DFT results

pristine InP (110) facet, surface P atom (bonded to 3 In, and to Zn of the adsorbate; 0.3 Å below the adsorbate-free surface's top heavy atom) beside the adsorbed product of the step ZnEt2 → ZnEt* + Et*, adsorbed at an areal density of 0.68/nm² / r2SCAN on r2SCAN+rVV10 geometries (remark: the product may have lower forms) / Bader charge of P (ground state) -0.91 e / Bader charge of P (with the core hole, counting its charge) -0.92 e